DFT results

Calculations on cubic SnTi3 (#221) with r²SCAN+SOC (remark: doubtful) yield a mean Fermi velocity of 1.861 10⁵ m/s.
With r²SCAN-L, we obtain for S (Pm-3m) (at 1.5 GPa) (remark: doubtful) a mean Fermi velocity of 14.44 10⁵ m/s.
With DFT-LDA, we obtain for tetragonal iodine (#139) (remark: doubtful) a mean Fermi velocity of 12.94 10⁵ m/s.
Calculations on monoclinic AuV (#11) with WC (remark: doubtful) yield a mean Fermi velocity of 3.191 10⁵ m/s.
With r2SCAN meta-GGA, we obtain for L12 Ni3Sn (+0.5% biaxial strain in the (001) plane) a mean Fermi velocity of 1.515 10⁵ m/s, an energy relative to the unstrained cell of 0.433 meV/atom and a mean in-plane stress, positive in tension of 1.244 GPa.
With optB86b-vdW, we obtain for NbWMo2 (Fm-3m) (on the lattice of NbWCr2) (remark: doubtful) a mean Fermi velocity of 7.393 10⁵ m/s.
With HSE06 hybrid DFT, we obtain for tetragonal Au3Pd (#139) (on the lattice of Au3Cu) (remark: doubtful) a mean Fermi velocity of 12.10 10⁵ m/s.
With optB88-vdW, we obtain for tetragonal AgAu2Sb (#123) a mean Fermi velocity of 9.488 10⁵ m/s, an elastic constant C11 of 107.0 GPa, an elastic constant C12 of 123.7 GPa, an elastic constant C13 of 38.78 GPa, an elastic constant C33 of 201.8 GPa and an elastic constant C44 of -1.48 GPa.